Calculated properties

- LaMnSbO6 [P312], (11-20) surface, outermost layer O, subsurface O and O, from the bulk band edges: r²SCAN+U electron affinity 4.4 eV